First-principles data

Crystal & Space group & Case & Functional & Remark & Result \\
\hline
β′-molybdenum(VI) oxide & - & zirconium dopant on a molybdenum site (site 2 of 2), substituted fraction x = 1/8 & MS1 & - & total magnetic moment per cell 2 Bohr magnetons; highest spin moment of any atom 0.655 Bohr magnetons \\
monoclinic H$_2$FePO$_5$ & C2/c & manganese dopant on an iron site, substituted fraction x = 1/4 & r2SCAN+rVV10 & not the ground state; doubtful: the cell isn't fully relaxed & total magnetic moment per cell 19 Bohr magnetons; highest spin moment of any atom 4.076 Bohr magnetons \\
8H-zinc sulphide & - & bismuth dopant on a sulfur site (site 1 of 4), substituted fraction x = 1/32 & r2SCAN+rVV10 & doubtful: the moment doesn't fit the electron count, so bands are partly filled on this k-mesh & total magnetic moment per cell 0.778 Bohr magnetons; highest spin moment of any atom 0.193 Bohr magnetons \\
trigonal Cd$_2$HgZn$_3$S$_6$ & P3m1 & copper dopant on a zinc site (site 1 of 3), substituted fraction x = 1/12 & LDA & doubtful & total magnetic moment per cell 0.470 Bohr magnetons; highest spin moment of any atom 0.136 Bohr magnetons \\
MgHgCdTe3 & P3m1 & Cu substituting for Cd (site 2 of 2), 16.7% Cu & LDA & doubtful & total magnetic moment per cell 0.227 Bohr magnetons; highest spin moment of any atom 0.041 Bohr magnetons \\
monoclinic CrPO$_5$ & Cc & neutral phosphorus-on-chromium antisite, 28 atoms/cell & WC & - & total magnetic moment per cell 3 Bohr magnetons; highest spin moment of any atom 1.007 Bohr magnetons \\
rhombohedral MgCd$_6$SeTe$_6$ & R3m & antimony dopant on a selenium site, substituted fraction x = 1/4 & HLE16 & - & total magnetic moment per cell 1 Bohr magnetons; highest spin moment of any atom 0.319 Bohr magnetons \\
cubic inverse perovskite Ca$_3$GeO & - & chlorine dopant on a germanium site, substituted fraction x = 1/8 & r2SCAN & doubtful: the moment doesn't fit the electron count, so bands are partly filled on this k-mesh & total magnetic moment per cell 0.750 Bohr magnetons; highest spin moment of any atom 0.044 Bohr magnetons \\
ε-Fe$_5$Al$_8$ & - & manganese dopant on an aluminum site (12-fold site), substituted fraction x = 1/16 & HSE06 & doubtful & total magnetic moment per cell 23.22 Bohr magnetons \\
GeSi11 & Fmm2 & In substituting for Si (site 6 of 8), 1 in 33 & r2SCAN & doubtful & total magnetic moment per cell 0.147 Bohr magnetons; highest spin moment of any atom 0.013 Bohr magnetons \\
rhombohedral MgLuAlO$_4$ & R3m & neutral magnesium-on-aluminum antisite, 28 atoms/cell & r2SCAN+D4 & - & total magnetic moment per cell 1 Bohr magnetons; highest spin moment of any atom 0.092 Bohr magnetons \\
tetragonal Pb$_6$CdTe$_7$ & I4/mmm & silver dopant on a lead site (site 2 of 3), substituted fraction x = 1/12 & LDA & doubtful & total magnetic moment per cell 0.000 Bohr magnetons; highest spin moment of any atom 0.000 Bohr magnetons \\
trigonal Ga$_5$AlP$_5$As & P3m1 & neutral vacant gallium site (site 1 of 5), 48 atoms/cell & MS1 & doubtful: the moment doesn't fit the electron count, so bands are partly filled on this k-mesh & total magnetic moment per cell 1.667 Bohr magnetons; highest spin moment of any atom 0.274 Bohr magnetons \\
hexagonal Na$_3$Ca$_3$AlP$_4$ & P6$_3$mc & silicon dopant on a phosphorus site (4-fold site), substituted fraction x = 1/16 & r2SCAN+rVV10 & - & total magnetic moment per cell 0.963 Bohr magnetons; highest spin moment of any atom 0.243 Bohr magnetons \\
ZnN6 & P1 & In substituting for Zn, 1 in 4 & PBEsol & doubtful: the cell isn't fully relaxed & total magnetic moment per cell 1 Bohr magnetons; highest spin moment of any atom 0.193 Bohr magnetons \\
trigonal NaSrLaBr$_6$ & P3 & neutral bromine self-interstitial, 27 atoms/cell & r2SCAN & - & total magnetic moment per cell 1 Bohr magnetons; highest spin moment of any atom 0.515 Bohr magnetons \\
PbVAsO6 & P312 & neutral V interstitial, 27-atom cell & AM05 & - & total magnetic moment per cell 5 Bohr magnetons; highest spin moment of any atom 1.771 Bohr magnetons \\
monoclinic ordered Cs$_{0.5}$K$_{0.5}$InI$_2$ & P2/m & neutral vacant indium site (site 1 of 2), 32 atoms/cell & PBEsol & - & total magnetic moment per cell 0.965 Bohr magnetons; highest spin moment of any atom 0.077 Bohr magnetons \\
rhombohedral Co$_2$Ag$_3$Cu$_3$ & R$\bar{3}$m & nickel dopant on a copper site (next to 6 Co and 6 Cu), 8.33% Ni-doped & PBEsol & doubtful: differences from other cells or methods may come from unequal k-meshes, smearings or other settings & total magnetic moment per cell 13.87 Bohr magnetons \\
tetragonal ordered CsSrP$_{0.5}$As$_{0.5}$ & P4mm & neutral vacant strontium site, 24 atoms/cell & PBEsol & - & total magnetic moment per cell 1.922 Bohr magnetons; highest spin moment of any atom 0.281 Bohr magnetons \\
In2Al2P3As & Cmm2 & Fe substituting for Al, 1 in 8 & PBEsol & doubtful: the moment doesn't fit the electron count, so bands are partly filled on this k-mesh & total magnetic moment per cell 4.872 Bohr magnetons; highest spin moment of any atom 3.200 Bohr magnetons \\
NaPS3 & P21/m & Cl substituting for S (site 1 of 5), 1 in 24 & r2SCAN & - & total magnetic moment per cell 1 Bohr magnetons; highest spin moment of any atom 0.212 Bohr magnetons \\
monoclinic NaFeSe$_2$O$_8$ & C2/m & - & LDA+U & - & total magnetic moment per cell 15 Bohr magnetons; highest spin moment of any atom 4.186 Bohr magnetons \\
rhombohedral BiAlO3 & R3c & Pt substituting for Al, 1 in 8 & LDA & - & total magnetic moment per cell 0.998 Bohr magnetons; highest spin moment of any atom 0.556 Bohr magnetons \\
hexagonal zirconium diselenide & P6$_3$mc & antimony dopant on a selenium site (site 2 of 2), substituted fraction x = 1/16 & HSE06+D3(BJ) & doubtful & total magnetic moment per cell 0.000 Bohr magnetons; highest spin moment of any atom 0.001 Bohr magnetons \\
tetragonal MgHfN$_2$ & I4$_1$/amd & gold dopant on a magnesium site, substituted fraction x = 1/8 & vdW-DF2 & doubtful & total magnetic moment per cell 0.374 Bohr magnetons; highest spin moment of any atom 0.125 Bohr magnetons \\
orthorhombic MgCd$_2$S$_2$Se & Imm2 & antimony dopant on a selenium site, substituted fraction x = 1/5 & LDA & - & total magnetic moment per cell 0.987 Bohr magnetons; highest spin moment of any atom 0.206 Bohr magnetons \\
orthorhombic Ba$_2$HgS$_3$ & Pnma & antimony dopant on a sulfur site (site 1 of 3), substituted fraction x = 1/24 & r2SCAN & - & total magnetic moment per cell 1 Bohr magnetons; highest spin moment of any atom 0.365 Bohr magnetons \\
orthorhombic B$_4$PAs$_2$Sb & Pmm2 & neutral phosphorus self-interstitial, 64 atoms/cell & PBEsol & doubtful: the moment doesn't fit the electron count, so bands are partly filled on this k-mesh & total magnetic moment per cell 0.569 Bohr magnetons; highest spin moment of any atom 0.047 Bohr magnetons \\
monoclinic NaSr$_2$LaS$_4$ & P2/m & neutral vacant strontium site (site 1 of 2), 32 atoms/cell & r2SCAN+rVV10 & doubtful: the moment doesn't fit the electron count, so bands are partly filled on this k-mesh & total magnetic moment per cell 1.761 Bohr magnetons; highest spin moment of any atom 0.366 Bohr magnetons \\
tetragonal zinc tantalate & P4$_2$/mnm & ruthenium dopant on a tantalum site, substituted fraction x = 1/8 & PBEsol+SOC & - & total magnetic moment per cell 2.992 Bohr magnetons; highest spin moment of any atom 1.852 Bohr magnetons; max. abs. orbital moment on a single atom 0.030 Bohr magnetons \\
Ba3Ru2NiO9 & P-3m1 & Re substituting for Ru, 1 in 4 & AM05 & not the ground state; doubtful: the moment doesn't fit the electron count, so bands are partly filled on this k-mesh & total magnetic moment per cell 5.366 Bohr magnetons; highest spin moment of any atom 1.436 Bohr magnetons \\